Computed values

RPBE//rev-vdW-DF2 gives the SiCl2I–NiSi(010) adsorption system (nickel/silicon surface termination, Miller indices in the b < a < c setting) (remark: the same calculation in rev-vdW-DF2 missed its lab check) a ΔEf [HCl(g)/SiH4(g)/HI(g)/H2(g) reference] of -2.37 eV.